Simulation summary

Zr4NiGa [P4/mcc] | MACE-MPA-0 (machine-learned potential) | volume per atom 19.6 Å³/atom
Cd2HgZn3S6 [Pm] | HSE06 | ΔH_f -0.76 eV per atom
ordered Cd₀.₂Zn₀.₈O [I4̄] | r2SCAN | hole eff. mass (directional harmonic avg.) 0.409 m_e
VSn₂Se₆ [R3̄], sheet, 1 monolayer | rVV10 (remark: not the ground state; doubtful) | work function φ 5.95 eV
GeSi2 [Pmna], Co substituting for Si (next to 4 Si), 1 in 16 | mBJ (remark: doubtful) | net spin magnetic moment per cell 0.108 μB | largest local magnetic moment (spin contribution) 0.117 μB
Sc₄BiSb₂ [I4̄2d], neutral point defect V_Bi, supercell size: 28 atoms | r2SCAN | average outward relaxation of the first-neighbor shell around the defect 0.010 Å | maximum atomic displacement in the host lattice 0.079 Å
HfPtPdCu [I4̄m2], (100) face, 4.0 Å thick | PET-MAD-S 1.6 (machine-learned potential) | surface formation energy 2.06 J/m2
Sb₂SeTe₂ [P2₁/m], sheet, 1 monolayer | TASK | conduction band minimum below the vacuum level 3.87 eV
Cu2CdSiS4 [Pmn21] | HSE03 | theoretical widest DOS gap near the Fermi level E_F 2.129 eV | theoretical highest occupied to lowest unoccupied eigenvalue gap 2.129 eV [experiment: band gap = 2.45 eV (wurtz-stannite, 300 K, indirect)]
Ba3SrAs [R-3m], K substituting for Ba, 1 in 21 | HSE06 | density of states N(E) averaged over approximately E_F ± 0.4 eV 0.869 states/eV per atom
CaPdMnGe₂ [I4̄m2], (100) face, 6.2 Å thick | HSE06 | work function φ 3.79 eV
Zr₂ZnSi [C2], point defect Hf_Zr (next to 3 Si and 4 Zn), on 1 of 14 sublattice sites | r²SCAN+rVV10 | substitution energy 0.18 eV
PtAu₃ [P6̄m2], point defect Ag_Pt, on 1 of 9 sublattice sites | r2SCAN | lattice parameter along the a axis 2.844 Å | c-axis length 9.707 Å | average distance from the dopant site to its 12 nearest neighbors 2.881 Å | relative change in volume per atom 0.398 %
Ta₃NbC₂N₂ [P3m1], neutral point defect C_N (next to 4 Ta), 32-atom simulation cell, with respect to the elemental phases | MS-B86bl | energy of formation 1.26 eV
Li₂HgSiSe₄ [I4̄2m], (100) face, 14.3 Å thick | HSE06 | surface formation energy 0.42 J/m2
CuRe₂Co₃Si₃ [Amm2] | MACE-MPA-0 (machine-learned potential) (remark: doubtful: it relaxed to a cell whose proportions differ from the given one's by over 8%) | K_0 222 GPa
CsI₄ [P2₁/c], (001) face, 15.3 Å thick | HSE06 | conduction band minimum below the vacuum level 3.39 eV
MgSc₂Pd₃ [P4/mmm] | optB86b-vdW | density of states N(E) averaged over approximately E_F ± 0.4 eV 0.567 states/eV per atom
CaNi₄Sn₆ [I4̄2m], (001) face, 14.0 Å thick | GAM | density of states N(E) averaged over approximately E_F ± 0.2 eV 0.435 states/eV per atom
Ba₆NiAu [P3̄1c] | r2SCAN | theoretical energy gap 0.00 eV
Cs₂GeI₄ [I4/mmm] | PET-OMat-S+D3(BJ) (machine-learned potential) | volume per atom 46.9 Å³/atom
CoPtGe₄ [R3̄m], point defect Ga_Pt, on 1 of 4 sublattice sites | r2SCAN | substitution energy 1.94 eV
CaAu₂AgZn₂ [P3̄m1], point defect Hg_Zn, on 1 of 12 sublattice sites | r²SCAN+D3(BJ)-ATM | substitution energy 0.30 eV
In₆NP₂As₃ [P1] | HSE06 | theoretical highest occupied to lowest unoccupied eigenvalue gap 0.075 eV